Computed values

| compound | symmetry | functional | VB1–VB2 splitting [eV] |
|---|---|---|---|
| rhombohedral Sr3YIrO6 | R-3c | DFT-r2SCAN | 0.00 |
| NaIn(SeO4)2 | C2/m | DFT-r2SCAN | 0.27 |
| tetragonal Mg2TeSe | P4/mmm | DFT-r2SCAN | 0.00 |
| triclinic C19H15O2P | P-1 | r²SCAN+rVV10 | 0.01 |
| monoclinic C16H10O5 | Pc | r²SCAN+rVV10 | 0.00 |
| monoclinic K3YAc2S6 | C2/m | r²SCAN+rVV10 | 0.00 |
| PCl5 | P4/n | r²SCAN+rVV10 | 0.09 |
| C15H10BF2N3O2 | P-1 | r²SCAN+rVV10 | 0.01 |
| monoclinic CaY2PdO6 | P2_1/c | DFT-r2SCAN | 0.16 |
| triclinic Tl2BiAuBr6 | P1 | r²SCAN+rVV10 | 0.33 |
| trigonal BaTmNpO6 | P-31c | DFT-r2SCAN | 0.02 |
| BaAuSF | Cmme | DFT-r2SCAN | 0.53 |
| monoclinic Ba2CuO2I | P2_1/m | r²SCAN+rVV10 | 0.00 |
| monoclinic Tl2TbBiSe4 | P2/m | r²SCAN+rVV10 | 1.05 |
| monoclinic Cs3RbZn2Ge2 | Pm | DFT-r2SCAN | 0.84 |
| monoclinic SrAs2 | P2_1/c | r²SCAN+rVV10 | 0.22 |
| trigonal NaMgRhF6 | P-31c | DFT-r2SCAN | 0.00 |
| Rb3Pm2AcTe6 | C2/m | r²SCAN+rVV10 | 0.00 |
| monoclinic Na2C2O4N8·3H2O | C2 | DFT-r2SCAN | 0.14 |
| rhombohedral Sr6YRh(BO3)6 | R-3 | DFT-r2SCAN | 0.00 |
| tetragonal K2TeBr6 | - | r²SCAN+rVV10 | 0.00 |
| triclinic Bi14O20(SeO4) | P1 | DFT-r2SCAN | 0.01 |
| tetragonal Mg3BN3 | P4/mmm | DFT-r2SCAN | 1.67 |
| rhombohedral Ca2BrCl3 | R-3m | r²SCAN+rVV10 | 0.25 |